DFT results

[MACE-MPA-0+D3(BJ) (machine-learned potential)] SiO2 [P6222]: energy relative to the P3121 structure = 14.20 meV/atom
[PBEsol+U] O2Ti [Fd-3m] (remark: doubtful: it includes the strain energy of another functional's geometry): energy relative to the P3121 structure = -8.86 meV/atom
[LDA] Se [Pm-3m] (remark: doubtful): energy relative to the P3121 structure = 73.27 meV/atom
[r2SCAN] AlO4P [I-4]: energy relative to the P3121 structure = 5.78 meV/atom